Calculated properties

rev-vdW-DF2 run on rock-salt ThC in Fm-3m finished: density of states N(E) averaged over approximately E_F ± 0.2 eV = 0.475 states/eV per atom, mean carrier speed at the Fermi energy = 3.997 10⁵ m/s
mBEEF run on InGa₂BAs₄ in Cm, monoclinic, (010)-oriented surface, 3.9 Å thin film (remark: doubtful: it includes the strain energy of another functional's geometry) finished: E_surf = 0.4 J/m²
r2SCAN meta-GGA run on KAgReBrCl5 in P1 finished: net magnetic moment μ = 0.3 μ_B/atom
DFT-LDA run on V15Al in Pm-3m finished: density of states N(E) averaged over approximately E_F ± 0.4 eV = 1.450 states/eV per atom
Stillinger-Weber (force field) run on ordered Cd₀.₈Zn₀.₂S₀.₂Te₀.₈ in R3m, rhombohedral finished: incompressibility = 48 GPa
r2SCAN+SOC run on Y₄Au₃Zn in Pmm2, orthorhombic, neutral vacancy on the Au sublattice (site 2 of 3), 32-atom supercell, referenced to the pure elements (remark: doubtful: it includes the strain energy of another functional's geometry) finished: E_f = 2.4 eV
PET-OMat-S (machine-learned potential) run on SrTi₂Nb₂O₆ in P4/mmm, tetragonal, neutral Ti antisite on the Nb site, 44-atom supercell, referenced to the pure elements finished: E_f = -1.1 eV
DFT-LDA run on ordered Li₂Te₀.₇₅S₀.₂₅ in Pm-3m, cubic finished: electron effective mass m* = 0.34 m₀
vdW-DF-C09 run on NbAu₂ in P6/mmm, hexagonal, Ti substitutional on Au, 1 in every 18 substituted (remark: doubtful) finished: net spin magnetic moment per cell = 0.001 μ_B
r2SCAN meta-GGA run on CdHg₂SeTe₂ in C2, monoclinic, In substitutional on Cd, 1 in every 4 substituted finished: energy of substitution = 0.6 eV
HSE06 hybrid DFT run on Zr₆CN₃ in C2, monoclinic finished: computed VBM–CBM gap = 0.0 eV
HSE06 hybrid DFT run on CuMoO₄-III, H substitutional on O (next to 1 Mo), 1 in every 16 substituted (remark: not the ground state) finished: computed largest spacing between adjacent energy levels near the Fermi level = 1.892 eV, computed energy of the lowest unoccupied state relative to the highest occupied state = 0.000 eV, net spin magnetic moment per cell = 3 μ_B, largest atomic spin magnetic moment = 0.707 μ_B
DFT (PBEsol) run on ordered Zr₀.₅Ti₀.₅O₂ in P2/c, monoclinic, Y substitutional on Zr, 1 in every 4 substituted finished: energy of substitution = 2.0 eV
r2SCAN meta-GGA run on Cs₂MoO₂S₂ in C2/c, monoclinic, (001)-oriented surface, 4.4 Å thin film finished: E_surf = 0.1 J/m²
rev-vdW-DF2 run on BeSnSb₂ in I-42d, tetragonal, (110)-oriented surface, 14.9 Å thin film (remark: doubtful: it includes the strain energy of another functional's geometry) finished: E_surf = 0.8 J/m²
LAK run on Ba₂Pd₄As₂BiSb in Cmcm, orthorhombic (remark: doubtful: it includes the strain energy of another functional's geometry) finished: ΔH_f = -0.7 eV per atom
DFT (PBEsol) run on ThNF in R-3m, rhombohedral, (10-10)-oriented surface, 6.9 Å thin film finished: electron affinity = 2.7 eV
DFT (PBEsol) run on YB₄ in P4/mbm, tetragonal, (101)-oriented surface, 5.2 Å thin film finished: vacuum work function = 4.1 eV [experiment: YB4 (phase not stated): work function 3.2 eV (1530 to 1890 K, Richardson value, powder cathode on Ta after conditioning, thermionic emission)]
r2SCAN meta-GGA run on La₄PSeS₂ in I-4m2, tetragonal finished: ΔH_f = -2.3 eV per atom
DFT (PBEsol) run on ordered Si₀.₇₅Ge₀.₂₅O₂ in P-4, tetragonal finished: computed VBM–CBM gap = 5.2 eV
DFT-LDA run on MgCo3Al2 in P4/mmm, (110) surface, 4.0 Å film finished: computed VBM–CBM gap = 0.0 eV
PET-OMAD-S (machine-learned potential) run on RhIn2 in P-62m, (10-10) surface, 12.8 Å film finished: E_surf = 1.0 J/m²
BLYP run on FeCoHfSi₂ in I-4m2, tetragonal (remark: doubtful: it includes the strain energy of another functional's geometry) finished: ΔH_f = -0.4 eV per atom
r2SCAN meta-GGA run on In₃Al₂NP₄ in Cm, monoclinic, neutral vacancy on the Al sublattice (next to 1 N), 30-atom supercell, referenced to the pure elements finished: E_f = 4.0 eV
DFT (PBEsol) run on Fe4Co in P-3m1, (10-10) surface, 8.4 Å film (remark: doubtful) finished: vacuum work function = 4.8 eV
HSE06+D3(BJ) run on PtV2Se6 in C2/m, neutral V interstitial, 27-atom cell finished: density of states N(E) averaged over approximately E_F ± 0.4 eV = 0.171 states/eV per atom, spin polarisation near the Fermi level = 45.20 %, net spin magnetic moment per cell = 11.38 μ_B, largest atomic spin magnetic moment = 1.896 μ_B
DFT (PBEsol) run on Hf₂Ti₃N₄ in P-3m1, trigonal, O substitutional on N (site 2 of 2), 1 in every 16 substituted finished: density of states N(E) averaged over approximately E_F ± 0.4 eV = 0.480 states/eV per atom
r2SCAN meta-GGA run on LiSrP in P6₃/mmc, hexagonal finished: cell parameter a = 4.374 Å, lattice constant c = 8.049 Å
rMS-RPBEl run on La₄Sc in I4/mmm, tetragonal finished: density of states N(E) averaged over approximately E_F ± 0.2 eV = 1.474 states/eV per atom
r2SCAN+SOC run on Sc₂Pt₄AlGe in Amm2, orthorhombic, (010)-oriented surface, 5.3 Å thin film (remark: doubtful: it includes the strain energy of another functional's geometry) finished: E_surf = 1.8 J/m²
vdW-DF run on tetragonal scheelite BiVO₄ in I4₁/a, tetragonal, Re substitutional on vanadium, 1 in every 4 substituted (remark: doubtful: it includes the strain energy of another functional's geometry) finished: energy of substitution = 4.5 eV
DFT (PBEsol) run on NbIr₈ in I4/mmm, tetragonal, neutral vacancy on the Ir sublattice (next to 11 Ir and 1 Nb), supercell of 27 atoms finished: density of states N(E) averaged over approximately E_F ± 0.4 eV = 0.962 states/eV per atom